Computed values

compound	system	method	remark	result
Al_Ni at the coincidence interface of Pnma NiSi(010) and WC-type TaN(0001) terminated by Ta	Γ = 1/1.42 atoms/nm², 5:19 interface supercell, twisted by 7.4°, TaN lattice strained 3.5% and -3%	r2SCAN meta-GGA	not checked against measurements; an idealized interface, with no sites tried inside the TaN	solute binding energy at the most stable site relative to a substitutional site in bulk NiSi, negative if bound -1.85 eV
Zn substituting for Ni at the (011) twin boundary in MnP-type NiSi	substituting on the most compressed Ni site, one solute atom per 0.66 nm²	r2SCAN meta-GGA	not checked against measurements	segregation energy relative to a substitutional site in bulk NiSi (negative = favorable segregation) 0.01 eV